First-principles data

With r2SCAN+rVV10, we obtain for Al3BiTe6 (C2/m) a net magnetic moment μ of 0.00 μ_B/atom.